Simulation summary

H₂S adsorption on the pristine WC(0001) slab with W termination (molecular adsorbate, areal density 1.14 nm⁻²) was studied in r2SCAN+rVV10 (remark: this method missed its lab check; at best metastable, as a reacted form is lower in r2SCAN+rVV10), where its Ead (negative values indicate attraction to the surface) equals -1.28 eV.

CH3 adsorbed on Si-terminated IrSi(011) (axes b < a < c) precovered with 3.2 (Cp) per nm² (slab cell with a surface area of 1.57 nm²) was studied in rev-vdW-DF2 (remark: this method missed its lab check on clean surfaces), where its adsorption energy, with more negative values meaning stronger binding equals -2.17 eV.

Within r2SCAN+rVV10, a freestanding MoS₂ monolayer with adsorbed HfCl₄ (molecular adsorbate, areal density 0.72 nm⁻²) (remark: not checked against measurements) is found to have an Ead (negative values indicate attraction to the surface) of -0.44 eV.

HfBr₄ on clean β-Mo₂N(001) (molecular adsorbate, areal density 0.69 nm⁻²) was studied in rev-vdW-DF2 (remark: the same calculation in r2SCAN+rVV10 missed its lab check; the surface is metastable, as it has a lower form), where its Ead (negative values indicate attraction to the surface) equals -3.85 eV.

Within r2SCAN+rVV10, acetone adsorbed on bare RuAl(110) (molecular adsorbate, areal density 1.00 nm⁻²) (remark: this method missed its lab check) is found to have an Ead (negative values indicate attraction to the surface) of -1.48 eV.

Within rev-vdW-DF2//r2SCAN+rVV10, AlCl₃ on am-SiO₂ with a surface Si-CH₃ concentration of 4.1×10¹⁴ cm⁻² (molecular adsorbate, areal density 0.69 nm⁻²) (remark: not checked against measurements; one small patch, and a learned potential made the glass; counts from the monomer, though the vapour can be largely dimers) is found to have an Ead (negative values indicate attraction to the surface) of -1.18 eV.

Within rev-vdW-DF2//r2SCAN+rVV10, F₂ adsorbed on amorphous Al₂O₃ (F: 7.2 nm⁻²) (molecular adsorbate, areal density 0.90 nm⁻²) (remark: not checked against measurements; one small patch, and a learned potential made the glass; the surface is metastable, as it has a lower form; at best metastable, as a reacted form is lower in r2SCAN+rVV10) is found to have an Ead (negative values indicate attraction to the surface) of -0.32 eV.

SiH(CH3)3 adsorbed on Co(0001) was studied in rev-vdW-DF2 (remark: this method missed its lab check; some starts fell apart, so it may be short-lived), where its adsorption energy, with more negative values meaning stronger binding equals -0.39 eV and its formation energy relative to CH₄(g), SiH₄(g) and H₂(g) equals 0.30 eV.